bare Mo(110), reaction Mo(PhEt)2 → C16H19Mo* + H* (by C-H scission; Mo(PhEt)2 = bis(ethylbenzene)molybdenum) at a full inhibitor layer of 3-hexyne (bound by hexyne → C6H9* + ½ H2; 3.3 per nm²), less one molecule per cell,, 1.54 nm² cell
functional: r2SCAN+rVV10
interatomic distance between the reacting carbon and hydrogen atoms at the transition state: 1.56 angstrom
interatomic distance between the reacting hydrogen and molybdenum atoms at the transition state: 1.88 angstrom
interatomic distance between the reacting carbon and molybdenum atoms at the transition state: 2.44 angstrom

β-silicon nitride, complex formed by a N-site vacancy and a Si-site vacancy, in its lowest form at each charge
functional: r2SCAN meta-GGA
remark: the supercell may bias an open shell's anisotropy; not checked against measurements
minimum principal component of the elastic dipole tensor for q = 0 (positive = expansive): 5.0 eV
P_2 (q = 0), elastic dipole tensor eigenvalue with P_1 ≤ P_2 ≤ P_3 (positive for expansion): 6.8 eV
P_1 in the 0 charge state (elastic dipole principal values ordered P_1 ≥ P_2 ≥ P_3, positive for dilatation of the crystal): 14.8 eV

a-InGaZnO4 (low density, 5.24 g/cc), O atom (bonded to 2 In and 2 Zn; 2.96 Å from the defect) at interstitial H (charge -1; as H on metal; nearest metals Zn at 1.6 Å, Zn at 1.7 Å, Ga at 2.7 Å, Zn at 3.1 Å and In at 3.1 Å)
functional: HSE06 on r2SCAN geometries
remark: such values missed their lab check; a learned potential made the glass; usually not the lowest form at this charge
C_Q (e²qQ/h) of ¹⁷O: -3.58 MHz

oxygen vacancy (V_O) in amorphous indium gallium zinc oxide with In:Ga:Zn = 5:1:6, mean over samples
functional: r2SCAN + transition-state theory
remark: a learned potential made the glass; not checked against measurements
log10 D_eff [cm²/s] (T = 100 °C, E_F = CBM, trapping at q = 0): -17.5
log10 D_eff [cm²/s] (T = 200 °C, E_F = CBM, trapping at q = 0): -14.1
log10 D_eff [cm²/s] (T = 300 °C, E_F = CBM, trapping at q = 0): -12.0
log10 D_eff [cm²/s] (T = 400 °C, E_F = CBM, trapping at q = 0): -10.5

polar orthorhombic (Pca21) HfO2 with N on 3.12% of the anion sites and compensating vacancies on 1.56% of the O sites, (111) film at 0% biaxial strain, Hf32O61N2 cell
functional: r2SCAN+rVV10
ρ: 10.477 g/cc
effective polar vibrational mode frequency: 312 1/cm

Al3Li in Pm-3m, interstitial Cl
functional: RPBE
remark: not checked against measurements; a host atom left its site as it relaxed
defect formation energy relative to the lowest-energy Cl site at the Al-rich limit where a native defect becomes spontaneous: 1.34 eV
defect formation energy relative to the lowest-energy Cl site at the Li-rich limit where a native defect becomes spontaneous: 1.45 eV
defect formation energy relative to the lowest-energy Cl site, with chemical potentials halfway between their extremes: 1.39 eV

the aqueous cleavage of the Si-H bond of Si(GeH3)(SiH3)2-H (a cluster model of SiGe) by F⁻, 3 further explicit waters, etchant at 1 mol/L, associative path
functional: r2SCAN-D4/SMD//B3LYP-D4
remark: this method missed its lab check
activation free energy at 25 °C (largest rise from the reactants or any earlier minimum): 114.8 kJ/mol
log10(k_Eyring/s⁻¹) per bond at 25 °C with 1 mol/L etchant: -7.3

rutile TiO2 with 1 Ca for Ti and 1 O vacancy in 12 formula units, lowest arrangement found, stress-free, space group P1, the ideal rutile cell's axes a ≤ b
functional: DFT (PBEsol)
remark: the same calculation in PBEsol on the r2SCAN+rVV10 structure missed its lab check; the rutile cell is partly reconstructed; the rutile cell can't hold a distortion that may lower it
electronic dielectric constant along a: 6.39
high-frequency dielectric constant along b: 6.36
clamped-ion dielectric constant in the c direction: 7.37

LaCoAl4 in Pmma, r2SCAN structure, axes b < c < a
functional: DFT (PBEsol)
(ρ₀λ)_a, constant mean free path: 55.4 ×10⁻¹⁶ Ω m²
product of bulk resistivity and electron mean free path for current along b, with constant mean free path: 71.7 ×10⁻¹⁶ Ω m²
product of bulk resistivity and electron mean free path for current along c, with constant mean free path: 49.0 ×10⁻¹⁶ Ω m²
resistivity scaling figure of merit ρλ (constant-λ approximation, from orientation-averaged σ): 57.2 ×10⁻¹⁶ Ω m²

zinc-blende boron arsenide, Sn atom occupying an As lattice site, charge -1, no free-carrier scattering, 1e20 defects/cm³
functional: PBEsol (partly with r2SCAN force constants) + T-matrix and Boltzmann transport
remark: the same calculation in r2SCAN missed its lab check on dopants that give free carriers
drop in κ_lat at room temperature: 85 %
300 K thermal resistivity rise due to defects: 4.4 m K/kW

clean amorphous Al2O3 surface, reaction Al* + HfCl4(g) → [1 Hf in Al's place, with 1 Cl adsorbed]* + AlCl3(g) at a top Al atom (originally bonded to 3 O), 1.11 nm² cell
functional: RPBE//r2SCAN+rVV10
remark: not checked against measurements; one patch of a glass that a learned potential made
energy change of the conversion reaction: -0.07 eV

Ru(0001), with a quarter layer of O in hcp hollows (2×2), O atom (bonded to H and C, and to Ru of the surface; donating an H bond to O) of intact adsorbed MeOH, coverage 0.99 per nm²
functional: r2SCAN ΔSCF on r2SCAN+rVV10 geometries
remark: not checked against measurements
core-level O 1s binding-energy shift (relative to O bonded to H and C in gaseous MeOH, after adding the adsorbate-free surface's work function): -0.64 eV
initial-state part of the O 1s shift (relative to O bonded to H and C in gaseous MeOH, after adding the adsorbate-free surface's work function): 2.53 eV
final-state (screening) part of the O 1s shift (relative to O bonded to H and C in gaseous MeOH, after adding the adsorbate-free surface's work function): -3.17 eV